Simulation summary

Within vdW-DF, GaIn₃Te₄ in I422 (+2.25% (001) biaxial strain, out-of-plane dimension fixed) is found to have an energy relative to the unstrained cell of 4.655 meV/atom and a mean in-plane stress, positive in tension of 0.798 GPa.
Within PET-OMat-S (machine-learned potential), MgCdTe2 in R3m (-3% biaxial strain in the (0001) plane) is found to have an energy relative to the unstrained cell of 12.63 meV/atom and a mean in-plane stress, positive in tension of -1.996 GPa.
Al₂GeSiO₇ in Cm ((001) plane strained biaxially by +0.5%) was studied in DFT (PBE), where its energy relative to the unstrained cell equals 0.402 meV/atom and its mean in-plane stress, positive in tension equals 1.219 GPa.
Within PET-OMat-S+D3(BJ) (machine-learned potential), InI in Cmcm (+0.8% uniaxial strain along [010]) is found to have an energy relative to the unstrained cell of 0.216 meV/atom and a uniaxial stress, positive in tension of 0.234 GPa.
Within DFT (PBE), Zr₄HfN₅ in R-3m (+1.5% [0001] uniaxial strain) (remark: doubtful) is found to have an energy relative to the unstrained cell of 2.458 meV/atom.
Within PET-OMat-S (machine-learned potential), Cu3AsS4 in Pmn21 (-0.5% biaxial strain in the (001) plane) is found to have an energy relative to the unstrained cell of 0.440 meV/atom and a mean in-plane stress, positive in tension of -0.752 GPa.
Within PET-OMAD-S+D3(BJ) (machine-learned potential), SnSi4C5 in P3m1 (+4.5% uniaxial strain along [11-20]) is found to have an energy relative to the unstrained cell of 23.82 meV/atom and a uniaxial stress, positive in tension of 14.75 GPa.
Li₆O₂ClBr in P4/mmm (+3.6% [001] uniaxial strain) was studied in r2SCAN+D4, where its energy relative to the unstrained cell equals 3.136 meV/atom and its uniaxial stress, positive in tension equals 2.631 GPa.
Within DFT (PBE), a two-dimensional structure of CdF₂ (uniaxial strain of +3.2% parallel to the shortest primitive vector) is found to have an energy relative to the unstrained cell of 3.604 meV/atom and a uniaxial stress, positive in tension of 1.118 N/m.
Within DFT (PBE), ZnHgCd₂Se₄ in Cm (+2% (001) biaxial strain, out-of-plane dimension fixed) is found to have an energy relative to the unstrained cell of 7.037 meV/atom and a mean in-plane stress, positive in tension of 1.892 GPa.
Within PET-OMat-S (machine-learned potential), InScN₂ in R-3m ((0001) plane strained biaxially by -3.6%) is found to have an energy relative to the unstrained cell of 42.13 meV/atom and a mean in-plane stress, positive in tension of -16.18 GPa.
A two-dimensional structure of MoTe₂ (+4% equibiaxial in-plane strain) was studied in DFT (LDA), where its energy relative to the unstrained cell equals 35.90 meV/atom and its mean in-plane stress, positive in tension equals 4.016 N/m.
Zn3STe2 in C222 (-2.4% biaxial strain in the (001) plane) was studied in Stillinger-Weber (force field), where its energy relative to the unstrained cell equals 10.75 meV/atom and its mean in-plane stress, positive in tension equals -2.956 GPa.
CuPt-type AlInP₂ (+2.25% [11-20] uniaxial strain) was studied in rev-vdW-DF2, where its energy relative to the unstrained cell equals 3.533 meV/atom and its uniaxial stress, positive in tension equals 2.143 GPa.
Al₂InN₃ in P3m1 (+3% [11-20] uniaxial strain) was studied in PBE0 (remark: doubtful: it includes the strain energy of another functional's geometry), where its energy relative to the unstrained cell equals 12.54 meV/atom.
GeSiO₄ in C2 ((001) plane strained biaxially by +0.8%) was studied in rigid-ion Morse (force field), where its energy relative to the unstrained cell equals 0.807 meV/atom and its mean in-plane stress, positive in tension equals 0.909 GPa.
Within PET-OMat-S (machine-learned potential), Ga₃InP₄ in R3m (+2.4% uniaxial deformation along [1-100], cell otherwise fixed) is found to have an energy relative to the unstrained cell of 5.099 meV/atom and a uniaxial stress, positive in tension of 2.982 GPa.
SnGeO₄ in P2₁/c ((001) plane strained biaxially by +0.5%) was studied in rigid-ion Morse (force field), where its energy relative to the unstrained cell equals 0.769 meV/atom and its mean in-plane stress, positive in tension equals 2.287 GPa.
thiospinel CuTi2S4 in Fd-3m (+1% biaxial strain in the (001) plane) was studied in DFT (r2SCAN), where its energy relative to the unstrained cell equals 1.450 meV/atom and its mean in-plane stress, positive in tension equals 1.391 GPa.
Within GFN1-xTB (tight binding), WZ InAs (sheared by +1.5% between the [1-100] and [11-20] axes) is found to have an energy relative to the unstrained cell of 0.287 meV/atom and a shear stress of 0.216 GPa.
Within PET-OMat-S (machine-learned potential), Al₃GaIn₂P₆ in P-4m2 ((110) plane strained biaxially by -3%) is found to have an energy relative to the unstrained cell of 14.80 meV/atom and a mean in-plane stress, positive in tension of -3.645 GPa.
epsilon-Ti₂N ((001) plane strained biaxially by -0.5%) was studied in PET-OMat-S (machine-learned potential), where its energy relative to the unstrained cell equals 0.900 meV/atom and its mean in-plane stress, positive in tension equals -2.382 GPa.
Within GFN1-xTB (tight binding), rocksalt AgCl in Fm-3m (+1.5% uniaxial deformation along [110], cell otherwise fixed) is found to have an energy relative to the unstrained cell of 1.132 meV/atom and a uniaxial stress, positive in tension of 1.093 GPa.
Within WC, w-InN ((11-20) plane strained biaxially by -2.4%) is found to have an energy relative to the unstrained cell of 12.03 meV/atom and a mean in-plane stress, positive in tension of -4.935 GPa.